Calculations on Al3Co3NbTi (R-3m) with LDA yield a DOS near EF (about ±0.2 eV) of 0.659 states/eV per atom.
Calculations on Lu2Ge2O5 (P-3m1) (at 2 gigapascals) with GGA-PBE yield a me* of 0.38 m_0.